Calculated properties

crystal  system  method  remark  average hop length on the easiest percolating route [Å]
single N atom inserted into amorphous Ti35Al15N50  mean over cells  r2SCAN on a learned potential's geometries  an unconverged hop may be higher; exchange with the host's own atoms wasn't searched, and may be easier; a learned potential made the glass  1.5
single He atom inserted into amorphous WSi2  mean over cells  r2SCAN on a learned potential's geometries  a learned potential made the glass  1.8